gas-phase dissociation ZnCl(OtBu) → ZnCl + OtBu; ωB97M-V//ωB97X-D3(BJ) (remark: not checked against measurements); bond dissociation energy D_0 3.62 eV
InGaZnO$_{4}$ (amorphous, low density, 4.75 g/cm³), O atom (neighbours Ga at 1.82 Å (which has 4 O), Zn at 1.95 Å (4 O), In at 2.08 Å (5 O); 3.28 Å from the defect) at an O vacancy (charge +1; the missing O was bonded to 2 In, 1 Ga and 1 Zn; nearest metals Ga at 2.1 Å, In at 2.1 Å, Zn at 2.6 Å, In at 2.6 Å and Zn at 3.5 Å); LAK on r2SCAN geometries (remark: a learned potential made the glass; this form is never the stable one in HSE06); N$_{s}$↑ − N$_{s}$↓ in the atom's PAW sphere 0.006 electrons; l = 1 projected spin population in the atom's PAW augmentation sphere 0.039 electrons
TiCl$_{4}$/a-HfO$_{2}$ (6.7 F nm⁻²), molecularly adsorbed at 0.84 per nm²; RPA@PBEsol//r2SCAN+rVV10 (remark: not checked against measurements; one small patch, and a learned potential made the glass; the surface is metastable, as it has a lower form; a bond of the surface opens); E$_{ads}$ (negative for stable adsorption) -1.03 eV
a-SiO$_{2}$ slab with 4.1 surface OH per nm², reaction O-H* + MoO2Cl2 → O-MoO2Cl* + HCl at a full inhibitor layer of acetic acid (bound by AcOH + OH* → C2H3O2* + H2O; 3.4 per nm²), less one molecule per cell,, surface cell area 1.45 nm²; HSE06-D3(BJ)//r2SCAN+rVV10 (remark: not checked against measurements; one patch of a glass that a learned potential made; the slab has a lower form); final-state energy with products adsorbed, relative to reactants at infinite separation -0.38 eV
otherwise clean Si(001)-2×1, with one Ge atom just under the site, reaction SiH2Cl* → SiH2* + Cl* (decomposition of an adsorbed fragment; the group's Cl moves to a surface Si atom that is three or more bonds from its site, and its Si atom bonds to a surface Si atom that is two bonds from its site) at the two atoms of one dimer (Si-SiH2Cl and Si-Cl), 2.36 nm² cell; transition-state theory on rev-vdW-DF2//r2SCAN+rVV10 (remark: r2SCAN+rVV10 missed its lab check on barriers; a state with two lone dangling bonds may have a lower, spin-polarized form); log10 of k in 1/s for the activated step at a temperature of 400 °C 7.9; log10 of k in 1/s for the activated step at a temperature of 600 °C 8.8; log10 of k in 1/s for the activated step at a temperature of 800 °C 9.4; log10 of k in 1/s for the activated step at a temperature of 1000 °C 9.7
the aqueous equilibrium [Co(H2O)6]²⁺ + C2H2N3⁻ ⇌ [Co(C2H2N3)(H2O)5]⁺ + H2O, ligand, in any protonation state: 1,2,4-triazole; ωB97M-V/C-PCM//B3LYP-D4 with no outer waters (remark: the same calculation in ωB97M-V/SMD missed its lab check); log10 of the stability constant at 25 °C 12.2
N at the Σ11 (113)[1$\bar{1}$0] symmetric tilt grain boundary of fcc Ir, one impurity atom per 0.86 nm²; r2SCAN meta-GGA (remark: only its sign was checked against measurements); free-surface minus interface segregation energy per solute atom (Rice-Wang, negative = embrittling), with the solute at its as-cleaved surface site -2.88 eV; change in work of separation per area, solute retained at the site exposed by cleavage -0.54 J m-2
a-Al$_{2}$O$_{3}$ slab with 7.2 surface OH per nm², reaction O-H* + MoCl5 → O-MoCl4* + HCl at a full inhibitor layer of butanoic acid (bound by nPrCOOH + OH* → C4H7O2* + H2O; 4.5 per nm²), surface cell area 1.11 nm²; r2SCAN+rVV10 (remark: not checked against measurements; from a constrained structure, not a true saddle; one patch of a glass that a learned potential made; the slab has a lower form); TS energy relative to separated reactants 3.08 eV; E$_{a}$ from the adsorbed state 3.65 eV; transition-state energy difference between the inhibited and uninhibited surfaces (inhibited − uninhibited, each at its best site) 4.40 eV
Ru (elemental ruthenium) in P6$_{3}$/mmc, under uniaxial compression along [2$\bar{1}$$\bar{1}$0], all other stress components relaxed; r2SCAN meta-GGA (remark: past the first instability in r2SCAN); length of the most stretched Ru–Ru bond at 18% compressive strain 2.831 Å
amorphous Si$_{3}$N$_{4}$ with 4.3 NH$_{2}$ and 4.3 NH per 100 Å² of surface, reaction N-H* + HfCp(NMe2)3 → N-Hf(C5H5)(NMe2)2* + HNMe2 (HfCp(NMe2)3 = (cyclopentadienyl)tris(dimethylamido)hafnium) at a full inhibitor layer of methanesulfonic acid (bound by MeSO3H + NH2* → CH3SO3* + NH3; 3.4 per nm²), less one molecule per cell,, at a gas pressure of 10 Pa, in a 1.16 nm² simulation cell; transition-state theory on ωB97M-V//r2SCAN+rVV10 (remark: not checked against measurements; a spectator ligand has slipped on or left its metal; its edge-sharing tetrahedra may be unusually reactive; no saddle was found; one patch of a glass that a learned potential made; the products lie above the transition state; the slab has a lower form; with estimated vibrations); log10 of the site-normalised net rate (s⁻¹) at 150 °C, parallel reactions not considered -15.6; log10 of the site-normalised net rate (s⁻¹) at 250 °C, parallel reactions not considered -13.4; log10 of the site-normalised net rate (s⁻¹) at 350 °C, parallel reactions not considered -12.0
amorphous Ga-Zn oxide (Ga:Zn = 1:1), Ga atom (neighbours O at 1.77, 1.88, 1.90 and 1.92 Å; nearest metal Ga at 2.79 Å; 2.38 Å from the defect) at an O vacancy holding two H (charge +1; as two H on metals; the missing O was bonded to 2 Ga and 1 Zn; nearest metals Ga at 2.0 Å, Zn at 2.0 Å, Ga at 2.4 Å, Zn at 3.1 Å and Ga at 3.2 Å); LAK on r2SCAN geometries (remark: a learned potential made the glass; the structure isn't a minimum in HSE06; this form is never the stable one in HSE06); N$_{s}$↑ − N$_{s}$↓ in the atom's PAW sphere -0.001 electrons; l = 1 projected spin population in the atom's PAW augmentation sphere -0.001 electrons; on-site d spin population (PAW sphere) 0.001 electrons
(111) surface of silicon with one H atop every top-layer Si atom, etch step Cl2(g) → Cl (on a further Si) + Cl (on a further Si), with the surface's Si-Si and Si-Si parted (the first reaction of Cl2 near the Ge-Si back bond of (*Si)GeCl3), 1.15 nm² supercell; transition-state theory on RPBE//r2SCAN+rVV10 (remark: r2SCAN+rVV10 missed its lab check on barriers; another bond may react more easily); log10 of the rate per vacant site in s⁻¹ for barrier crossing from the gas phase, 1 Torr and 25 °C -14.9; log10 of the rate per vacant site in s⁻¹ for barrier crossing from the gas phase, 1 Torr and 250 °C -7.5; log10 of the rate per vacant site in s⁻¹ for barrier crossing from the gas phase, 1 Torr and 600 °C -3.5
a free-standing (101) film of 8 cation layers cut from polar orthorhombic (Pca21) Hf0.5Zr0.5O2, polar axis c, Hf and Zr in alternate planes, with 1 × (O replaced by N on the positive face and H⁺ added on the negative face) per 37 Å² cell; r2SCAN+rVV10 (remark: not checked against measurements); separation of cation layers 7 and 8 (layer 1 at the face with positive polarization charge) 1.631 Å
Cu (copper) in Fm$\bar{3}$m, cleavage fracture on a (100) plane decorated with Sn_Cu substitutional defects, Sn coverage 3.92 atoms nm⁻² or 1 per 4 primitive 1×1 cells, no net cell charge, cleavage through a 1.79 Å interlayer gap; r2SCAN meta-GGA (remark: not checked against measurements); W$_{sep}$(with Sn) − W$_{sep}$(pure) per Sn atom for rigid cleavage -1.13 eV; σ$_{max}$ of the rigid traction–separation curve 19.2 GPa; change in peak cohesive stress (σ$_{max}$ − σ$_{max}$,pure)/σ$_{max}$,pure -18.5 %
C in Fd-3m, Se on C's site, charge +2, no free-carrier scattering, 1e20 defects/cm³; HSE06 (partly with r2SCAN force constants) + T-matrix and Boltzmann transport (remark: the same calculation in r2SCAN missed its lab check on dopants that give free carriers; from a small supercell, whose images affect the defect strongly); lattice thermal conductivity at room temperature with a boundary scattering length of 20 nm 64.9 W/m·K; lattice thermal conductivity at room temperature with a boundary scattering length of 100 nm 177 W/m·K; lattice thermal conductivity at room temperature with a boundary scattering length of 1000 nm 339 W/m·K
N on O's site in amorphous In-Zn oxide (In:Zn = 1:1), at an O site originally bonded to Zn at 1.97 Å, Zn at 1.98 Å, Zn at 2.02 Å, In at 2.21 Å; r2SCAN meta-GGA (remark: a learned potential made the glass; not checked against measurements, and a related check on crystals missed; one site in one model); (+/-) CTL above the VBM 0.39 eV